First-principles data

DFT (r2SCAN) gives hexagonal InGaO3 a formation energy of -2.0 eV per atom.

DFT-PBE predicts that Cr3MnSi4 [R3] (remark: doubtful) has a formation energy of -0.3 eV per atom.

DFT-PBE gives Ta3Al3C5 [P63/mmc] a formation energy of -0.3 eV per atom.

DFT-PBEsol gives CoNi2Si [Fm-3m] a formation energy of -0.3 eV per atom.

DFT-PBEsol gives Sn2HfSiO8 [Cmm2] a formation energy of -2.4 eV per atom.

SevenNet-0 (machine-learned potential) predicts that TiNbO4 [P-4m2] has a formation energy of -2.7 eV per atom.

DFT (LDA) predicts that InWN2 [P63/mmc] (remark: doubtful: it includes the strain energy of another functional's geometry) has a formation energy of -0.3 eV per atom.

DFT (LDA) gives TaW2CN2 [Amm2] a formation energy of -0.9 eV per atom.

revPBE predicts that Co2Ni2SiGe [Pm] (remark: doubtful: it includes the strain energy of another functional's geometry) has a formation energy of -0.3 eV per atom.

PW91 gives Ga2AlN3 [P3m1] (P3m1 order with 17% unlike pairs) (remark: doubtful: it includes the strain energy of another functional's geometry) a formation energy of -0.8 eV per atom.

RPBE gives Al6PAs2Sb3 [Pm] (remark: doubtful: it includes the strain energy of another functional's geometry) a formation energy of -0.3 eV per atom.

DFT (r2SCAN) predicts that Li2TaNbO6 [R-3] (remark: doubtful: it includes the strain energy of another functional's geometry) has a formation energy of -2.9 eV per atom.

DFT-PBE gives BST50 [P4/mmm] a formation energy of -3.1 eV per atom.

DFT (LDA) gives AlBAs2 [P-3m1] a formation energy of 0.2 eV per atom.

r2SCAN+SOC gives ordered Ta0.4Nb0.6N [C2/m] (remark: doubtful: it includes the strain energy of another functional's geometry) a formation energy of -1.1 eV per atom.

DFT-PBEsol gives Ga2AlAs3 [Cm] a formation energy of -0.4 eV per atom.

SevenNet-l3i5 (machine-learned potential) gives Mg4CuO5 [I4/mmm] a formation energy of -2.2 eV per atom.

DFT-PBEsol gives ordered Mg0.875Zn0.125Se [Cmmm] a formation energy of -1.1 eV per atom.

PET-MAD-S 1.6+D3(BJ) (machine-learned potential) gives HgMgSeTe [R3m] a formation energy of -0.7 eV per atom.

DFT-PBEsol predicts that monoclinic zirconium dioxide [P21/c] (remark: doubtful: it includes the strain energy of another functional's geometry) has a formation energy of -3.6 eV per atom. Measurements on it find a formation enthalpy of -263.04 kcal/mol (α, monoclinic, single crystal, 298.15 K).

DFT-PBEsol predicts that zirconium orthosilicate [P4/nbm] has a formation energy of -3.1 eV per atom. Measurements on ZrSiO4 (phase not stated) find a formation enthalpy of -2023.8 kJ/mol (298 K).

SevenNet-0 (machine-learned potential) predicts that TiAlO3 [P63/mmc] has a formation energy of -2.7 eV per atom.

PET-MAD-S 1.6 (machine-learned potential) predicts that ZrTaSiGe [Pm] has a formation energy of -0.6 eV per atom.

DFT (LDA) predicts that Ge3Ga2Te6 [R3m] has a formation energy of -0.2 eV per atom.